r2SCAN+rVV10 predicts that AlB₂N₃ in Cm (pressure: 1.5 GPa) has a distance from Al to its farthest first-shell neighbor of 1.962 angstrom and a ΔV/V of -1.706 %.

r²SCAN gives PtCo₂CuRuAl₅ in Cm (uniaxial [010] strain of +3%) a distance from Al to its farthest first-shell neighbor of 3.096 angstrom and a mean lateral strain ε_lat of -0.792 %.